First-principles data

| Crystal | Symmetry | System | Functional | Remark | Result |
|---|---|---|---|---|---|
| amorphous oxide with a metal composition of In:Ga:Zn = 3:2:1 | - | O atom (neighbours Ga at 1.86 Å (which has 4 O), Ga at 1.94 Å (5 O), Zn at 2.05 Å (5 O), In at 2.36 Å (6 O); 2.26 Å from the defect) at an O vacancy (charge +2; the missing O was bonded to 1 In, 2 Ga and 1 Zn; nearest metals In at 2.3 Å, Ga at 2.3 Å, Ga at 2.4 Å, Zn at 2.9 Å and Ga at 3.0 Å) | r2SCAN with half a core hole | such values missed their lab check; a learned potential made the glass | shift of the onset of the O K-edge absorption (relative to the same atom without the defect) -0.57 eV; shift of the centroid of the O K-edge absorption (relative to the same atom without the defect) -0.08 eV |
| clean (10$\bar{1}$0) surface of β-Si$_3$N$_4$ | - | N atom (bonded to 2 H and C, and to Si of the surface) of intact adsorbed aniline, at a coverage of 0.76/nm² | PBEsol ΔSCF on r2SCAN+rVV10 geometries | its lab check passed, but had no case like this; at best metastable, as a reacted form is lower; a bond of the surface opens | core-level N 1s binding energy (from the vacuum level of the adsorbate-free surface, calibrated to one measured line) 408.51 eV; core-level N 1s binding-energy shift (relative to the substrate's own line) 4.85 eV |
| clean (110)-oriented GaAs surface | - | reaction Ga(CH3)3(g) → Ga(CH3)2* + CH3* (dissociative adsorption; Ga(CH3)2 goes to the Bi atom and CH3 to the Ga atom) at two bonded surface atoms (bare Ga and bare Bi), A = 1.35 nm² per surface cell | transition-state theory on rev-vdW-DF2//r2SCAN+rVV10 | r2SCAN+rVV10 missed its lab check on barriers; a barrierless path may exist; this method's largest rise lies between other states | log10 of the rate constant of crossing the barrier in s⁻¹ (from the adsorbed state, 400 °C) 11.5; log10 of the rate constant of crossing the barrier in s⁻¹ (from the adsorbed state, 550 °C) 11.7; log10 of the rate constant of crossing the barrier in s⁻¹ (from the adsorbed state, 700 °C) 11.9 |
| nitrogen on the oxygen site near the interface of a-HfO$_2$ on a-InGaZn$_4$O$_7$ | - | 0.7 Å into the amorphous HfO2 from interface 2, at a site bonded to 3 Hf, Fermi level at the VBM of amorphous InGaZn4O7, against N2 molecules and O2 molecules | DFT (r2SCAN) | one site in one model; includes a wider rearrangement of the stack; not converged with the cell's size; not checked against measurements | formation energy (charge +2) 2.77 eV |
| c-BN | - | Ti on the B site, charge -1, spin 1, about Td symmetry, nucleus: N with 4 B at 1.56 to 1.59 Å, 3.0 Å from the atom with the most spin, mean of 12 alike | hybrid DFT (HSE06) | the sign means little, as η is near 1 | quadrupole coupling eQVzz/h of ¹⁴N 0.22 MHz; field-gradient asymmetry η 0.95 |
| α-quartz GeO$_2$ | P3$_1$21 | Y on the Ge site, charge +1, spin 1, about C1 symmetry, nucleus: O with 1 Ge at 1.71 Å and 1 Y at 2.07 Å, 2.78 Å from the atom with the most spin | r2SCAN on HSE06 geometries | a lower, rearranged state exists; the ground state is unsure; in a test radical the isotropic part was over 25% off the all-electron value | isotropic ¹⁷O hyperfine coupling a -12.7 MHz; axial ¹⁷O hyperfine coupling b (A∥ = a + 2b) -5.15 MHz |
| wurtzite AlN | P6$_3$mc | complex of Ge on the Al site and Li on the Al site, charge 0, spin 1/2, about Cs symmetry, nucleus: Li with 4 N at 1.94 to 2.33 Å, part of the defect, 2.33 Å from the atom with the most spin | hybrid DFT (HSE06) | - | principal ⁷Li hyperfine value (smallest in size) -1.23 MHz; principal ⁷Li hyperfine value (middle in size) -9.65 MHz; principal ⁷Li hyperfine value (largest in size) -9.94 MHz |
| gas-phase oxygen transfer Ir(Me-amd)(CO) + N2O → IrO(Me-amd)(CO) + N2 | - | Me-amd: N,N'-dimethylacetamidinate | ωB97M-V//ωB97X-D3(BJ) | this method missed its lab check on activation energies; strong spin-orbit coupling is left out; a far lower saddle may exist | activation enthalpy at 298 K (from separated reactants, singlet path) -2.8 kJ/mol |
| S-substituted reconstructed clean monoclinic HfO$_2$(001), with 11.4 S per nm² on O sites | - | recoil ejection of S from the surface, S recoil perpendicular to and away from the surface, site 1.84 Å below the outermost atom, 6 S–Hf surface bonds, cell area 1.06 nm², 0 K | r2SCAN+rVV10 on r2SCAN geometries | not checked against measurements | frozen-atom removal energy (to take neutral S far away with every atom frozen) 6.87 eV |
| W | Pm-3n | dissolved La | DFT (r2SCAN) | this method missed its lab check on differences between solutes | equilibrium activation energy of diffusion by vacancies, from its most stable site 5.33 eV |
| bulk AlP (F-43m) in which 1.56% of the aluminum sites are occupied by carbon (impurity density 3.8×10²⁰ cm⁻³) | - | neutral dopants in a periodic supercell, lattice constants fixed at the undoped r2SCAN values, -43m site symmetry | DFT (r2SCAN) | not checked against measurements | mean nearest-neighbor distance of C 2.043 Å; displacement of C from the lattice site 0.00 Å; magnetic moment per dopant 0.81 μB; mean nearest-neighbor distance of the replaced atom in the undoped host 2.372 Å |
| wurtzite ZnO | P63mc | C on Zn's site, charge +2, C relaxed off the site | PBEsol (partly with r2SCAN force constants) + T-matrix | not checked against measurements; the defect's scattering is probably a little low; a charged defect's resonance can depend on the cell's size; rough, as an atom is too loosely held to be harmonic | lowest resonant phonon-scattering frequency (sharp or broad, from the scattering phase shifts) 1.3 THz |
| AlCu$_3$ | Pmmn | unsupported (100) film with a thickness of 0.63 nm, made, 3-layer slab, cell setting with a shorter than b | DFT (r2SCAN) | - | density of states at the Fermi level 0.374 states/(eV atom) |
| amorphous InGaZnO4 | - | O atom (of those within 4 Å) whose 1s level changes most at an O vacancy (charge +2) | r2SCAN with a full core hole | such values missed their lab check; a learned potential made the glass; some sites include a lasting rearrangement of the glass | shift of the centroid of the O K-edge absorption (relative to the same atom without the defect, mean over 71 sites) -0.10 eV; shift of the centroid of the O K-edge absorption (relative to the same atom without the defect, lowest of 71 sites) -0.75 eV; shift of the centroid of the O K-edge absorption (relative to the same atom without the defect, highest of 71 sites) 0.60 eV; scatter (1σ) of the shift of the centroid of the O K-edge absorption (over 71 sites) 0.28 eV; shift of the centroid of the O K-edge absorption (relative to the same atom without the defect, mean over the 5 sites where it's bonded to 2 In and 1 Ga) -0.19 eV |
| reaction MoO2(acac)2* → MoO2(acac)* + acac* on Mo(110) precovered with 9.1 CO per nm² | - | 1.75 nm² cell, acac: acetylacetonate | harmonic transition-state theory on RPBE//rev-vdW-DF2 | DFT didn't follow the whole path; may be too fast, as any rise to the separated fragments isn't counted | log10 of the reaction probability per collision from the gas (300 °C, if the layer doesn't block it) -27.5 |
| zinc-blende GaSb | F-43m | S on Sb's site, charge +1, no free-carrier scattering | r2SCAN + T-matrix and Boltzmann transport | this method missed its lab check on dopants that give free carriers; the defect's scattering is probably a little low | threshold defect concentration (lowering the lattice thermal conductivity at 300 K by 10%) 2.4e+19 cm⁻³; threshold defect concentration (lowering the lattice thermal conductivity at 300 K by 50%) 3.1e+20 cm⁻³ |